LAK predicts that NbV₂Mn₃Al₆ (Imm2) (remark: doubtful: it includes the strain energy of another functional's geometry) has an energy of mixing from VMnAl2 and NbMnAl2 in the F-43m structure of 5.414 meV/atom.